First-principles data

QSGW gives Mg4Nb2O9 in P-3c1 a computed energy band gap of 7.25 eV.
r2SCAN+U predicts that MgFeVMo3O14 in P21 has a computed energy band gap of 2.71 eV.
HSE06 gives dehydroxylated pyrophyllite (Al2Si4O11) in P-1 a computed energy band gap of 6.13 eV.
HSE06 predicts that BaCoO2 in P3121 has a computed energy band gap of 2.61 eV.
r2SCAN+rVV10 predicts that ordered HgTe0.2S0.8 in P3m1 has a computed energy band gap of 0.00 eV.
r2SCAN predicts that In3HfO6 in R-3 has a computed energy band gap of 0.00 eV.
r2SCAN predicts that Sr2GeS4 in P21/m has a computed energy band gap of 2.82 eV.
DD-r2SCANH with spin-orbit coupling gives c-hafnium(IV) nitride a computed energy band gap of 1.84 eV. Experiment gives it a band gap of 1.8 eV (cubic Th3P4 type, nearly direct; spectroscopy combined with theory, soft X-ray spectroscopy).